Q: What does DFT-HSE06 give for ZnSb (P-1, triclinic)?
A: The electronic density of states near the Fermi level (within about 0.2 eV) is 0.041 states/eV per atom.

Task: estimate the HSE12 result for LiCu2SbS4 (I-42m, tetragonal).
Answer: me* 0.30 m_e

Q: What does DFT-PBEsol give for HfPdAgAl (F-43m, cubic) (at p = 5 GPa)?
A: The electronic density of states near the Fermi level (within about 0.2 eV) is 0.383 states/eV per atom and the mean Fermi speed is 5.259 10⁵ m/s.

Experiment gives AgInTe2 (I-42d) at ambient pressure a smallest direct gap of 1.12 eV (300 K, absorption).
Task: estimate the HISS result for chalcopyrite AgInTe2 (at p = 0.5 GPa).
Answer: theoretical smallest direct gap 1.414 eV

Q: What does DFT (LDA) give for anti-CdI2-type Ti2O (P-3m1) (-1% uniaxial strain along [1-100])?
A: The electronic density of states near the Fermi level (within about 0.2 eV) is 0.362 states/eV per atom, the mean Fermi speed is 3.823 10⁵ m/s, the strain-induced change in total energy is 1.022 meV per atom and the uniaxial stress σ (positive in tension) is -2.834 GPa.

Q: What does DFT-HSE06 give for CuGaI4 (I-4, tetragonal) (same cell size and shape as CuAlI4)?
A: The theoretical Eg is 2.80 eV.

Q: What does HISS give for BaCoIrCu (Cm)?
A: The theoretical Eg is 0.00 eV.

Q: What does DFT-HSE06 give for Ba2SeTe (R-3m, rhombohedral) (same cell size and shape as Pb2SeTe)?
A: The theoretical Eg is 1.72 eV.

Q: What does DFT-r2SCAN give for Ba2SrNa (Pmmm, orthorhombic)?
A: The electronic density of states near the Fermi level (within about 0.2 eV) is 1.063 states/eV per atom, the mean Fermi speed is 3.157 10⁵ m/s, the unscreened plasma energy averaged over polarisation directions is 2.555 eV and the direction-averaged ρλ is 28.42 10⁻¹⁶ Ω m².

Q: What does SCAN+rVV10 give for Hf2AlC (R-3m, rhombohedral)?
A: The electronic density of states near the Fermi level (within about 0.2 eV) is 0.242 states/eV per atom and the mean Fermi speed is 6.389 10⁵ m/s.

Q: What does PET-OMAD-S+D3(BJ) (machine-learned potential) give for Cs4Sn4Br5Cl7 (Pm) (remark: doubtful: the cell and its end members may not have kept one structure)?
A: The formation energy referenced to the Pnma phases of CsSnBr3 and CsSnCl3 is 5.458 meV per atom.

Task: estimate the SevenNet-l3i5 (machine-learned potential) result for MgLaZn2Ge2 (P-3m1, trigonal).
Answer: compression modulus 60 GPa